Relaxed structures from a DFT study of these cases:
- C on Si's site with added H near the interface of HfO2 on Si(001)
- C on Si's site near the interface of HfO2 on Si(001)

They can include metastable forms and reference structures, such as a clean host or a free molecule. Learned potentials proposed many of the starting structures, and made any amorphous part.

A periodic cell (CH5Hf39O90Si103, net moment 1 μB), relaxed in r2SCAN:
238
Lattice="10.8885 0 0 0 10.8885 0 -0.3885 -0.5417 31.6355" pbc="T T T"
O 1.298 9.304 0.157
O 1.181 4.114 0.271
Si 7.623 8.356 0.376
Si 0.15 10.456 0.399
Si 5.344 10.689 0.417
Si 2.403 3.048 0.528
Si 10.864 5.161 0.65
Si 7.428 3.149 0.733
Si 5.814 4.946 0.721
Si 2.373 8.185 0.681
Si 1.231 1.285 1.669
Si 9.31 9.449 1.687
Si 6.517 1.306 1.84
Si 9.291 3.995 1.913
Si 3.963 4.071 1.929
Si 6.682 6.766 1.889
Si 3.912 9.47 1.865
Si 1.13 6.713 1.974
Si 10.711 2.568 3.133
Si 7.992 10.833 3.106
Si 2.535 -0.02 3.168
Si 5.262 8.091 3.218
Si 10.608 8.117 3.198
Si 5.199 2.619 3.288
Si 2.571 5.402 3.274
Si 8.035 5.436 3.286
Si 9.336 1.269 4.53
Si 1.172 3.974 4.528
Si 1.139 9.487 4.514
Si 6.643 9.477 4.523
Si 3.851 1.271 4.632
Si 6.616 4.027 4.57
Si 3.897 6.767 4.618
Si 9.362 6.765 4.652
Si 5.265 -0.093 5.924
Si 10.674 -0.075 5.914
Si 7.991 2.65 5.905
Si 5.251 5.376 5.947
Si 10.737 5.355 5.926
Si 2.498 8.126 5.913
Si 7.96 8.126 5.942
Si 2.494 2.649 5.957
Si 1.122 1.286 7.297
Si 6.616 1.291 7.277
Si 3.881 4.01 7.303
Si 9.357 4.007 7.277
Si 1.181 6.732 7.299
Si 6.609 6.752 7.293
Si 3.885 9.44 7.284
Si 9.327 9.464 7.304
Si 2.512 -0.079 8.609
Si 7.995 5.387 8.61
Si 10.685 8.088 8.65
Si 7.959 -0.068 8.659
Si 5.251 2.641 8.65
Si 10.681 2.652 8.684
Si 2.535 5.373 8.673
Si 5.223 8.068 8.669
Si 3.848 1.266 9.983
Si 9.295 1.3 10.037
Si 1.185 4.004 10.044
Si 6.639 4.039 9.964
Si 9.333 6.722 10.016
Si 1.176 9.452 9.99
Si 6.577 9.455 10.01
Si 3.896 6.693 10.069
Si 10.71 -0.057 11.335
Si 7.916 8.059 11.347
Si 5.184 -0.083 11.36
Si 2.552 2.624 11.406
Si 7.927 2.689 11.38
Si 5.274 5.287 11.407
Si 10.711 5.373 11.385
Si 2.519 8.091 11.371
Si 9.301 9.467 12.598
Si 6.377 1.448 12.679
Si 9.347 4.022 12.748
Si 1.241 6.685 12.741
Si 1.152 1.289 12.764
Si 4.08 3.77 12.817
Si 6.581 6.696 12.767
Si 3.845 9.44 12.771
Si 7.894 0.062 13.791
C 5.233 2.515 13.841
Si 10.653 8.093 13.974
Si 2.556 0.001 14.147
Si 2.726 5.299 14.096
Si 7.913 5.285 14.12
Si 5.192 8.05 14.136
Si -0.143 2.713 14.152
Si 6.288 3.67 15.004
Si 4.139 1.511 15.23
Si 6.648 9.568 15.151
Si 9.164 1.355 15.272
H 5.103 4.531 15.321
Si 9.363 6.702 15.43
Si 1.092 9.458 15.41
Si 1.304 4.088 15.515
Si 3.879 6.716 15.649
Si 10.27 -0.255 16.529
Si 8.057 8.337 16.468
Si 5.487 0.066 16.625
Si 7.463 2.358 16.609
Si 1.931 7.638 16.64
Si 0.299 5.868 16.691
Si 2.992 2.992 16.799
O 9.156 9.49 17.185
O 6.591 1.123 17.299
Si 5.118 5.302 17.285
O 6.906 7.717 17.401
H 8.009 3.217 17.692
O 4.037 4.031 17.659
O 4.784 10.084 17.827
O 10.562 0.462 17.984
O 2.377 2.15 18.062
H 2.128 8.017 18.058
O -0.014 5.44 18.218
O 5.644 5.853 18.735
Hf 5.986 8.042 19.162
Hf 9.25 10.268 19.291
Hf 1.023 1.448 19.386
O 7.76 9.004 19.441
O 1.672 10.343 19.502
O 3.902 7.97 19.59
Hf 3.677 10.086 19.63
O 10.597 2.885 19.739
O 8.103 0.937 19.864
O 8.58 6.195 19.862
O 4.359 1.136 19.965
Hf 10.125 4.899 19.963
O 6.023 3.08 20.055
Hf 4.004 3.236 20.237
O 10.162 8.783 20.274
O 2.535 4.625 20.467
Hf 6.867 5.005 20.521
O 5.516 9.777 20.537
O 10.514 0.425 20.75
O 8.537 3.812 20.67
Hf 6.274 0.933 20.769
O 6.559 7.199 20.862
O 2.114 2.055 20.997
O 4.852 5.106 21.142
Hf 3.342 6.668 21.143
Hf 8.459 7.912 21.204
Hf 9.239 2.04 21.367
Hf 0.881 9.628 21.45
O 0.38 5.318 21.527
O 1.538 7.688 21.582
O 2.95 10.137 21.59
O 7.638 9.929 21.893
O 7.337 1.967 22.187
O 4.078 2.91 22.259
Hf 1.685 3.846 22.26
O 4.412 7.74 22.332
O 9.163 6.364 22.423
O -0.196 2.861 22.537
O 5.271 0.475 22.631
O 6.942 4.94 22.551
Hf 3.23 0.892 22.722
O 10.172 8.757 22.807
Hf 5.74 9.132 22.753
O 3.04 5.48 22.939
Hf 0.184 6.797 22.999
O 1.077 -0.227 23.258
Hf 5.028 4.567 23.258
O 7.467 8.01 23.291
O 9.254 0.809 23.388
O 2.058 2.287 23.645
Hf 8.646 9.801 23.733
Hf 7.87 6.048 24.038
Hf 0.235 1.516 24.077
Hf 6.808 1.526 24.101
O 0.876 5.074 24.06
O 1.646 7.765 24.345
O 5.994 3.274 24.443
O 6.706 10.398 24.436
O 3.326 -0.224 24.471
O 5.753 6.038 24.52
O 5.011 8.626 24.747
O 9.957 6.694 24.844
Hf 2.629 6.033 24.956
O 3.683 4.282 25.094
O 8.573 4.451 25.228
Hf 1.677 9.615 25.259
O 0.281 2.895 25.534
O 5.147 1.357 25.596
O 8.887 9.644 25.715
O 0.75 0.438 25.787
O 8.022 1.545 25.766
Hf 10.543 4.835 25.773
O 7.678 7.063 25.873
Hf 4.801 10.302 25.892
Hf 5.701 7.291 26.109
Hf 4.419 3.029 26.401
O 3.683 6.875 26.488
O 1.436 5.695 26.558
Hf 9.439 7.798 26.584
O 0.371 8.75 26.729
O 3.072 9.528 26.777
Hf 7.828 3.314 26.857
O 5.971 4.217 26.909
O 6.245 9.223 27.057
Hf 8.034 -0.115 27.322
O 2.541 2.72 27.336
Hf 0.508 1.856 27.356
O 9.808 3.41 27.36
O 9.924 6.021 27.521
O 4.523 0.34 27.945
O 9.844 0.528 27.865
O 7.118 1.716 28.022
Hf 2.378 6.701 28.134
O 6.139 6.752 28.118
O 8.924 8.929 28.222
O 1.459 0.251 28.549
O 3.713 5.306 28.67
Hf -0.046 9.751 28.692
O 4.761 2.967 28.766
O 7.856 4.339 28.751
Hf 3.143 9.961 28.809
Hf 5.89 4.909 28.893
Hf 10.132 4.649 29.025
O 1.658 8.493 29.003
O 0.568 3.001 29.089
O 6.954 -0.432 29.202
Hf 2.545 3.639 29.154
O 1.24 5.392 29.192
O 4.371 8.433 29.216
Hf 6.359 8.494 29.186
Hf 5.661 1.183 29.285
O 7.475 7.338 30.482
O 10.221 10.251 30.519
O 4.424 -0.048 30.634
O 2.792 2.43 30.735
O 5.352 4.849 30.802
H 7.245 2.267 30.886
O 9.784 5.119 30.918
H 2.635 6.965 31.161
O 6.073 8.997 31.565

A periodic cell (CH5Hf39O90Si103, charge +1), relaxed in r2SCAN:
238
Lattice="10.8885 0 0 0 10.8885 0 -0.3885 -0.5417 31.6355" pbc="T T T"
O 1.341 9.339 0.165
O 1.202 4.139 0.288
Si 7.648 8.379 0.381
Si 0.17 10.468 0.398
Si 5.377 10.715 0.43
Si 2.418 3.065 0.54
Si 7.459 3.169 0.738
Si 5.84 4.962 0.721
Si 10.876 5.18 0.652
Si 2.406 8.209 0.686
Si 1.247 1.303 1.676
Si 9.339 9.466 1.697
Si 6.549 1.331 1.853
Si 9.313 4.016 1.928
Si 3.99 4.09 1.935
Si 6.706 6.785 1.893
Si 3.943 9.494 1.874
Si 1.152 6.737 1.969
Si 8.026 -0.029 3.113
Si 10.738 2.592 3.145
Si 2.563 0.004 3.174
Si 5.291 8.114 3.225
Si 10.641 8.14 3.206
Si 5.232 2.645 3.297
Si 2.597 5.43 3.273
Si 8.06 5.46 3.295
Si 9.368 1.292 4.542
Si 1.201 4.004 4.534
Si 1.174 9.511 4.523
Si 6.675 9.504 4.526
Si 3.883 1.296 4.638
Si 6.646 4.053 4.585
Si 3.923 6.794 4.625
Si 9.395 6.787 4.658
Si 5.299 -0.067 5.93
Si 10.713 -0.047 5.922
Si 8.028 2.677 5.918
Si 10.77 5.386 5.939
Si 2.53 8.154 5.93
Si 7.994 8.155 5.941
Si 2.536 2.687 5.958
Si 5.276 5.402 5.956
Si 1.173 1.314 7.295
Si 6.647 1.321 7.284
Si 3.906 4.047 7.321
Si 9.394 4.035 7.294
Si 1.215 6.759 7.319
Si 6.647 6.781 7.29
Si 3.922 9.473 7.298
Si 9.368 9.485 7.303
Si 2.554 -0.035 8.627
Si 8.023 5.422 8.618
Si 8 -0.043 8.653
Si 5.284 2.675 8.656
Si 10.764 2.704 8.683
Si 2.566 5.407 8.708
Si 5.247 8.075 8.669
Si 10.718 8.118 8.666
Si 3.879 1.333 10.005
Si 9.395 1.3 9.996
Si 6.639 4.094 9.969
Si 9.371 6.738 10.029
Si 6.644 9.441 9.991
Si 1.223 9.483 9.995
Si 1.24 4.032 10.106
Si 3.94 6.717 10.105
Si 5.171 -0.113 11.314
Si 8.079 2.818 11.287
Si -0.115 -0.027 11.358
Si 10.734 5.406 11.426
Si 2.56 8.137 11.386
Si 7.958 8.064 11.376
Si 2.625 2.673 11.497
Si 5.303 5.32 11.477
Si 6.894 1.106 12.209
Si 9.411 9.425 12.592
Si 1.192 1.329 12.8
Si 9.362 4.08 12.829
Si 1.267 6.742 12.757
Si 6.611 6.732 12.819
Si 3.864 9.479 12.821
Si 4.054 3.921 12.976
H 5.775 2.287 13.749
Si 8.037 -0.009 13.814
Si -0.172 8.113 14.013
Si 2.663 5.399 14.144
Si 2.59 0.063 14.204
Si -0.126 2.742 14.175
Si 7.899 5.331 14.225
Si 5.197 8.079 14.161
C 5.063 2.912 14.328
Si 6.611 9.647 15.14
Si 9.206 1.37 15.287
Si 4.04 1.608 15.435
Si 9.373 6.77 15.447
Si 6.311 3.942 15.491
Si 1.245 4.15 15.544
Si 1.126 9.493 15.45
Si 3.873 6.768 15.688
Si 8.04 8.402 16.435
Si 10.284 -0.245 16.556
Si 5.48 0.123 16.681
Si 7.575 2.346 16.7
Si 0.272 5.924 16.746
Si 1.928 7.674 16.694
Si 2.847 3.03 16.894
Si 5.07 5.223 17.128
O 9.148 9.511 17.176
O 6.641 1.121 17.33
O 6.871 7.743 17.308
O 3.924 4.089 17.637
H 8.259 3.048 17.819
O 4.803 10.064 17.834
O 10.539 0.461 18.013
H 2.111 8.067 18.107
O 2.304 2.251 18.209
O -0.017 5.443 18.255
O 5.756 5.749 18.515
Hf 5.958 8.007 19.088
Hf 9.209 10.247 19.308
O 7.72 8.974 19.396
Hf 0.97 1.412 19.462
O 3.893 7.908 19.55
O 1.636 10.305 19.517
Hf 3.647 10.036 19.649
O 10.55 2.854 19.771
O 8.562 6.157 19.836
O 8.067 0.915 19.871
O 4.303 1.09 19.947
O 5.968 3.024 20.018
Hf 10.099 4.868 19.99
Hf 3.937 3.192 20.223
O 10.11 8.752 20.286
Hf 6.825 4.957 20.447
O 2.468 4.572 20.483
O 5.486 9.737 20.527
O 8.492 3.784 20.672
O 10.465 0.387 20.779
Hf 6.228 0.912 20.757
O 6.514 7.128 20.761
O 4.806 5.073 21.045
O 2.07 1.995 21.054
Hf 3.314 6.63 21.129
Hf 8.397 7.861 21.176
Hf 9.192 2.014 21.388
Hf 0.848 9.587 21.463
O 0.344 5.288 21.552
O 1.509 7.654 21.571
O 2.931 10.087 21.599
O 7.608 9.895 21.868
O 7.288 1.945 22.179
O 4.044 2.888 22.245
Hf 1.653 3.82 22.291
O 4.405 7.697 22.301
O 9.131 6.347 22.407
O 6.891 4.946 22.496
O 5.231 0.449 22.616
O -0.234 2.835 22.554
Hf 3.189 0.865 22.728
Hf 5.694 9.121 22.744
O 10.16 8.738 22.825
O 3.032 5.456 22.927
Hf 0.154 6.776 23.003
Hf 5.009 4.542 23.226
O 7.415 7.974 23.245
O 1.06 -0.245 23.255
O 9.211 0.782 23.386
O 2.031 2.259 23.671
Hf 8.61 9.767 23.713
Hf 7.831 6.017 24.016
Hf 0.202 1.486 24.085
Hf 6.781 1.503 24.097
O 0.863 5.05 24.06
O 1.628 7.741 24.339
O 5.976 3.26 24.411
O 6.671 10.37 24.42
O 3.3 -0.252 24.475
O 5.722 6.007 24.509
O 4.976 8.598 24.737
O 9.93 6.666 24.834
Hf 2.615 6.007 24.949
O 3.658 4.253 25.083
O 8.544 4.428 25.21
Hf 1.655 9.588 25.26
O 0.249 2.868 25.537
O 5.123 1.342 25.582
O 8.865 9.625 25.698
O 0.726 0.41 25.791
O 7.996 1.527 25.758
Hf 10.514 4.811 25.767
O 7.65 7.049 25.843
Hf 4.785 10.281 25.884
Hf 5.675 7.266 26.097
Hf 4.386 3.007 26.397
O 1.409 5.669 26.545
O 3.659 6.845 26.488
Hf 9.409 7.779 26.57
O 0.349 8.718 26.731
Hf 7.799 3.301 26.849
O 3.058 9.496 26.777
O 5.939 4.201 26.896
O 6.229 9.207 27.041
Hf 8.015 -0.123 27.308
O 2.513 2.705 27.338
Hf 0.485 1.836 27.359
O 9.778 3.391 27.358
O 9.894 6 27.511
O 4.498 0.332 27.934
O 9.825 0.503 27.864
O 7.1 1.71 28.012
Hf 2.329 6.671 28.117
O 6.118 6.742 28.112
O 8.895 8.907 28.213
O 1.439 0.227 28.549
O 7.827 4.333 28.744
O 3.678 5.299 28.682
Hf -0.065 9.728 28.685
O 4.735 2.96 28.763
Hf 3.129 9.935 28.795
Hf 5.857 4.898 28.881
Hf 10.093 4.632 29.021
O 1.65 8.468 28.997
O 0.536 2.981 29.094
O 6.943 -0.434 29.184
Hf 2.513 3.626 29.154
O 1.202 5.373 29.185
Hf 6.38 8.488 29.173
Hf 5.637 1.173 29.271
O 4.4 8.469 29.258
O 7.495 7.356 30.491
O 10.218 10.232 30.52
O 4.451 -0.011 30.662
O 2.788 2.433 30.742
O 5.363 4.856 30.804
H 7.287 2.281 30.898
O 9.777 5.111 30.922
H 2.668 6.986 31.168
O 6.108 9.026 31.593

A periodic cell (CH5Hf39O90Si103, charge +1), relaxed in r2SCAN:
238
Lattice="10.8885 0 0 0 10.8885 0 -0.3885 -0.5417 31.6355" pbc="T T T"
O 1.332 9.355 0.164
O 1.192 4.155 0.293
Si 7.641 8.399 0.394
Si 0.162 10.485 0.398
Si 5.367 10.729 0.435
Si 2.408 3.082 0.55
Si 7.447 3.187 0.746
Si 5.835 4.982 0.721
Si 10.866 5.198 0.652
Si 2.395 8.226 0.694
Si 1.232 1.321 1.681
Si 9.33 9.491 1.704
Si 6.531 1.354 1.863
Si 9.301 4.039 1.933
Si 3.981 4.118 1.933
Si 6.694 6.806 1.9
Si 3.928 9.515 1.882
Si 1.137 6.757 1.975
Si 8.014 -0.004 3.12
Si 10.723 2.612 3.149
Si 2.546 0.025 3.182
Si 5.28 8.137 3.232
Si 10.628 8.165 3.213
Si 5.215 2.677 3.306
Si 2.59 5.453 3.275
Si 8.048 5.484 3.303
Si 1.193 4.024 4.529
Si 1.154 9.536 4.538
Si 6.661 9.532 4.533
Si 3.859 1.329 4.641
Si 9.352 1.318 4.554
Si 6.632 4.083 4.598
Si 3.91 6.819 4.63
Si 9.377 6.817 4.665
Si 5.284 -0.025 5.926
Si 10.691 -0.022 5.943
Si 8.01 2.703 5.93
Si 10.766 5.408 5.925
Si 2.517 8.178 5.935
Si 2.502 2.701 5.974
Si 5.265 5.439 5.971
Si 7.98 8.188 5.953
Si 1.135 1.344 7.332
Si 6.628 1.346 7.301
Si 3.89 4.064 7.314
Si 9.403 4.059 7.282
Si 1.194 6.781 7.316
Si 6.629 6.827 7.311
Si 3.901 9.521 7.286
Si 9.338 9.521 7.331
Si 2.535 -0.016 8.64
Si 8.054 5.461 8.59
Si 7.971 -0.007 8.692
Si 5.252 2.701 8.667
Si 10.695 2.708 8.728
Si 2.54 5.41 8.693
Si 10.702 8.141 8.667
Si 5.259 8.186 8.675
Si 6.709 4.09 9.917
Si 3.88 1.317 10.03
Si 3.877 6.82 10.02
Si 9.359 6.777 10.043
Si 1.184 9.511 10.004
Si 9.283 1.367 10.083
Si 1.202 4.054 10.105
Si 6.592 9.55 10.081
Si 5.497 5.61 11.2
Si 10.705 -0.013 11.351
Si 7.901 2.762 11.44
Si 10.704 5.412 11.431
Si 7.948 8.123 11.376
Si 2.526 8.161 11.393
Si 5.206 0.023 11.465
Si 2.538 2.612 11.465
H 4.811 4.398 12.015
Si 9.312 9.53 12.635
Si 1.244 6.739 12.746
Si 1.136 1.287 12.816
Si 6.362 1.592 12.836
Si 9.326 4.064 12.799
Si 3.852 9.49 12.801
Si 6.641 6.781 12.852
Si 3.914 3.643 13.112
Si 7.897 0.125 13.833
Si 10.667 8.133 13.998
C 5.213 2.638 14.123
Si 2.558 0.005 14.199
Si -0.17 2.724 14.168
Si 7.9 5.295 14.213
Si 2.682 5.366 14.15
Si 5.178 8.091 14.166
Si 6.665 9.59 15.156
Si 9.218 1.323 15.33
Si 4.113 1.47 15.37
Si 6.326 3.796 15.381
Si 9.397 6.717 15.438
Si 1.266 4.075 15.52
Si 1.127 9.435 15.458
Si 3.911 6.713 15.685
Si 8.08 8.334 16.446
Si 10.306 10.59 16.567
Si 5.527 0.021 16.699
Si 7.584 2.297 16.715
Si 0.306 5.859 16.721
Si 1.953 7.61 16.676
Si 2.888 2.923 16.82
Si 5.083 5.103 17.079
O 9.168 9.459 17.189
O 6.636 1.079 17.344
O 6.903 7.679 17.314
O 3.926 3.987 17.605
H 8.167 3.073 17.84
O 4.862 9.97 17.868
O 10.553 0.409 18.025
O 2.291 2.099 18.082
H 2.128 7.999 18.091
O -0.001 5.398 18.231
O 5.79 5.625 18.452
Hf 5.961 8.001 19.059
Hf 9.226 10.215 19.317
Hf 0.997 1.375 19.44
O 7.718 8.961 19.392
O 3.905 7.873 19.545
O 1.652 10.262 19.527
Hf 3.662 10.009 19.667
O 10.587 2.825 19.758
O 8.593 6.128 19.833
O 8.093 0.894 19.862
O 4.331 1.059 19.927
O 5.998 2.982 20.028
Hf 10.128 4.838 19.976
Hf 3.973 3.165 20.242
O 10.111 8.721 20.305
Hf 6.846 4.921 20.417
O 2.493 4.544 20.469
O 5.496 9.701 20.547
O 8.52 3.756 20.656
O 6.52 7.081 20.706
O 10.49 0.362 20.775
Hf 6.257 0.874 20.756
O 2.107 1.976 21.028
O 4.83 5.041 21.032
Hf 3.338 6.604 21.126
Hf 8.389 7.822 21.159
Hf 9.218 1.988 21.379
O 0.364 5.271 21.541
Hf 0.864 9.565 21.471
O 1.534 7.634 21.571
O 2.956 10.061 21.61
O 7.619 9.891 21.864
O 7.316 1.917 22.173
O 4.071 2.865 22.252
Hf 1.671 3.802 22.279
O 4.437 7.663 22.298
O 9.154 6.34 22.406
O -0.213 2.815 22.544
O 6.915 4.94 22.476
O 5.248 0.436 22.616
Hf 3.204 0.845 22.735
Hf 5.701 9.111 22.749
O 10.197 8.732 22.85
O 3.054 5.428 22.921
Hf 0.175 6.76 23
O 1.091 -0.249 23.249
Hf 5.042 4.525 23.221
O 7.421 7.954 23.217
O 9.236 0.759 23.383
O 2.046 2.248 23.661
Hf 8.627 9.748 23.704
Hf 7.85 6.002 24.007
Hf 0.219 1.472 24.084
Hf 6.799 1.486 24.089
O 0.88 5.033 24.053
O 1.654 7.722 24.339
O 6.027 3.254 24.395
O 6.684 10.351 24.422
O 3.318 -0.266 24.478
O 5.74 5.992 24.505
O 4.984 8.585 24.739
O 9.949 6.651 24.831
Hf 2.635 5.982 24.945
O 3.683 4.228 25.086
O 8.56 4.418 25.204
Hf 1.671 9.569 25.263
O 0.266 2.855 25.535
O 5.133 1.339 25.57
O 8.881 9.614 25.692
O 0.744 0.396 25.789
O 8.012 1.512 25.753
Hf 10.53 4.798 25.763
O 7.665 7.047 25.826
Hf 4.803 10.273 25.884
Hf 5.69 7.253 26.093
Hf 4.388 2.986 26.414
O 1.425 5.652 26.54
O 3.675 6.828 26.484
Hf 9.425 7.769 26.564
O 0.367 8.702 26.729
Hf 7.807 3.289 26.837
O 3.074 9.485 26.778
O 5.944 4.185 26.894
O 6.244 9.198 27.038
Hf 8.028 -0.135 27.3
O 2.519 2.693 27.347
Hf 0.493 1.824 27.359
O 9.786 3.379 27.351
O 9.905 5.988 27.504
O 4.51 0.329 27.929
O 9.837 0.49 27.859
O 7.109 1.699 28.003
Hf 2.339 6.663 28.111
O 6.135 6.733 28.109
O 8.91 8.894 28.208
O 1.448 0.218 28.55
O 7.836 4.323 28.736
O 3.684 5.291 28.68
Hf -0.055 9.718 28.691
O 4.745 2.952 28.773
Hf 3.14 9.929 28.796
Hf 5.866 4.889 28.879
Hf 10.095 4.622 29.017
O 1.662 8.461 28.998
O 0.539 2.974 29.093
O 6.956 -0.442 29.182
Hf 2.514 3.623 29.16
O 1.208 5.367 29.181
Hf 6.391 8.481 29.17
Hf 5.652 1.165 29.271
O 4.412 8.464 29.256
O 7.497 7.372 30.506
O 10.214 10.242 30.516
O 4.449 -0.009 30.656
O 2.781 2.442 30.755
O 5.374 4.872 30.801
H 7.276 2.294 30.906
O 9.776 5.119 30.914
H 2.661 6.999 31.181
O 6.101 9.042 31.606

A periodic cell (CH5Hf39O90Si103, charge +1), relaxed in r2SCAN:
238
Lattice="10.8885 0 0 0 10.8885 0 -0.3885 -0.5417 31.6355" pbc="T T T"
O 1.335 9.352 0.165
O 1.194 4.152 0.295
Si 7.642 8.396 0.393
Si 0.165 10.482 0.399
Si 5.369 10.727 0.436
Si 2.411 3.079 0.551
Si 7.451 3.185 0.746
Si 5.836 4.978 0.723
Si 10.869 5.195 0.653
Si 2.397 8.223 0.695
Si 1.236 1.318 1.682
Si 9.332 9.487 1.705
Si 6.537 1.352 1.861
Si 9.305 4.035 1.935
Si 3.983 4.111 1.939
Si 6.696 6.802 1.9
Si 3.931 9.511 1.883
Si 1.14 6.754 1.977
Si 8.017 -0.006 3.119
Si 2.549 0.02 3.184
Si 10.729 2.61 3.151
Si 5.281 8.131 3.233
Si 10.631 8.16 3.216
Si 5.221 2.669 3.31
Si 2.59 5.449 3.279
Si 8.05 5.48 3.305
Si 1.196 4.021 4.538
Si 1.158 9.531 4.54
Si 6.663 9.528 4.53
Si 3.87 1.315 4.645
Si 9.357 1.315 4.553
Si 6.633 4.081 4.6
Si 3.911 6.814 4.635
Si 9.381 6.811 4.668
Si 5.283 -0.049 5.939
Si 10.694 -0.025 5.942
Si 8.013 2.7 5.928
Si 10.764 5.404 5.936
Si 2.52 8.173 5.941
Si 7.982 8.188 5.947
Si 2.523 2.701 5.97
Si 5.267 5.435 5.979
Si 1.158 1.338 7.314
Si 6.633 1.338 7.292
Si 3.9 4.059 7.331
Si 9.383 4.064 7.292
Si 1.202 6.776 7.323
Si 6.622 6.844 7.309
Si 3.906 9.493 7.314
Si 9.341 9.512 7.329
Si 2.543 -0.019 8.643
Si 8.031 5.485 8.594
Si 7.957 -0.027 8.684
Si 5.276 2.684 8.673
Si 10.73 2.722 8.695
Si 2.554 5.418 8.706
Si 5.241 8.14 8.723
Si 10.706 8.138 8.668
Si 6.656 4.149 9.926
Si 3.869 1.333 10.035
Si 9.367 1.306 10.015
Si 9.353 6.785 10.045
Si 1.205 9.493 10.004
Si 1.215 4.054 10.099
Si 3.928 6.722 10.104
Si 6.587 9.532 10.094
Si 8.18 2.928 11.211
Si -0.139 -0.025 11.365
Si 10.724 5.431 11.42
Si 2.533 8.12 11.381
Si 7.926 8.099 11.391
Si 5.141 -0.027 11.461
Si 2.585 2.676 11.476
Si 5.303 5.316 11.463
H 6.799 2.39 11.891
Si 9.307 9.525 12.615
Si 1.175 1.321 12.801
Si 9.371 4.107 12.842
Si 1.246 6.749 12.766
Si 6.597 6.732 12.819
Si 3.818 9.453 12.818
Si 4.085 3.843 12.921
Si 6.188 1.441 13.015
Si 7.936 0.145 13.841
Si 10.657 8.144 14
C 5.184 2.676 14.123
Si 2.699 5.354 14.123
Si 2.553 0.015 14.2
Si -0.137 2.729 14.177
Si 7.883 5.316 14.217
Si 5.189 8.079 14.161
Si 6.65 9.614 15.146
Si 9.23 1.355 15.343
Si 4.081 1.512 15.37
Si 6.324 3.803 15.382
Si 9.387 6.729 15.442
Si 1.274 4.108 15.516
Si 1.121 9.447 15.457
Si 3.898 6.72 15.675
Si 8.068 8.356 16.437
Si 10.304 10.6 16.568
Si 5.505 0.053 16.687
Si 7.577 2.312 16.722
Si 0.3 5.875 16.723
Si 1.95 7.623 16.676
Si 2.873 2.954 16.83
Si 5.077 5.125 17.075
O 9.158 9.475 17.184
O 6.633 1.087 17.339
O 6.884 7.709 17.298
O 3.927 4.005 17.612
H 8.161 3.084 17.849
O 4.836 10 17.852
O 10.549 0.418 18.027
O 2.287 2.128 18.097
H 2.12 8.024 18.089
O -0.003 5.406 18.233
O 5.792 5.646 18.448
Hf 5.959 8.001 19.06
Hf 9.22 10.221 19.316
Hf 0.993 1.383 19.442
O 7.719 8.958 19.388
O 3.902 7.879 19.542
O 1.648 10.271 19.525
Hf 3.658 10.015 19.658
O 10.579 2.83 19.759
O 8.588 6.133 19.83
O 8.086 0.898 19.862
O 4.323 1.066 19.929
O 5.992 2.989 20.023
Hf 10.124 4.844 19.976
Hf 3.966 3.171 20.235
O 10.11 8.726 20.303
Hf 6.843 4.927 20.417
O 2.487 4.55 20.469
O 5.496 9.709 20.534
O 8.515 3.762 20.656
O 6.518 7.086 20.709
O 10.485 0.367 20.776
Hf 6.25 0.884 20.753
O 2.1 1.982 21.03
O 4.825 5.047 21.027
Hf 3.333 6.61 21.124
Hf 8.389 7.827 21.16
Hf 9.213 1.994 21.379
O 0.36 5.274 21.542
Hf 0.862 9.57 21.468
O 1.53 7.638 21.569
O 2.952 10.066 21.605
O 7.618 9.889 21.861
O 7.311 1.922 22.172
O 4.066 2.87 22.248
Hf 1.667 3.806 22.279
O 4.433 7.67 22.294
O 9.15 6.342 22.404
O -0.217 2.819 22.545
O 6.91 4.943 22.475
O 5.245 0.438 22.612
Hf 3.201 0.849 22.73
Hf 5.7 9.114 22.746
O 10.193 8.733 22.847
O 3.051 5.433 22.92
Hf 0.172 6.763 22.999
O 1.087 -0.247 23.248
Hf 5.037 4.528 23.219
O 7.419 7.957 23.219
O 9.231 0.763 23.383
O 2.044 2.25 23.661
Hf 8.625 9.75 23.703
Hf 7.847 6.004 24.007
Hf 0.216 1.474 24.083
Hf 6.798 1.49 24.09
O 0.878 5.036 24.053
O 1.651 7.725 24.337
O 6.018 3.255 24.394
O 6.682 10.355 24.419
O 3.316 -0.263 24.475
O 5.737 5.994 24.504
O 4.983 8.587 24.736
O 9.946 6.653 24.83
Hf 2.633 5.986 24.944
O 3.678 4.232 25.083
O 8.558 4.42 25.204
Hf 1.669 9.572 25.261
O 0.263 2.857 25.534
O 5.133 1.339 25.572
O 8.877 9.616 25.691
O 0.742 0.398 25.788
O 8.01 1.515 25.753
Hf 10.527 4.8 25.763
O 7.663 7.047 25.827
Hf 4.8 10.274 25.882
Hf 5.688 7.255 26.093
Hf 4.388 2.989 26.41
O 1.423 5.654 26.539
O 3.673 6.83 26.483
Hf 9.423 7.771 26.563
O 0.364 8.705 26.728
Hf 7.806 3.292 26.84
O 3.072 9.486 26.776
O 5.944 4.187 26.894
O 6.242 9.199 27.037
Hf 8.026 -0.133 27.301
O 2.519 2.694 27.345
Hf 0.492 1.826 27.358
O 9.785 3.381 27.351
O 9.904 5.99 27.504
O 4.509 0.33 27.929
O 9.836 0.492 27.859
O 7.108 1.701 28.005
Hf 2.337 6.663 28.111
O 6.133 6.734 28.109
O 8.908 8.896 28.208
O 1.447 0.219 28.549
O 7.835 4.325 28.737
O 3.684 5.292 28.68
Hf -0.057 9.719 28.69
O 4.744 2.953 28.772
Hf 3.139 9.93 28.794
Hf 5.864 4.89 28.88
Hf 10.095 4.624 29.017
O 1.66 8.461 28.996
O 0.539 2.974 29.093
O 6.954 -0.442 29.181
Hf 2.514 3.622 29.16
O 1.207 5.367 29.18
Hf 6.39 8.481 29.171
Hf 5.65 1.165 29.27
O 4.412 8.465 29.256
O 7.497 7.37 30.505
O 10.217 10.239 30.517
O 4.452 -0.009 30.659
O 2.783 2.442 30.754
O 5.372 4.867 30.802
H 7.28 2.293 30.906
O 9.778 5.116 30.916
H 2.662 6.996 31.18
O 6.103 9.04 31.607
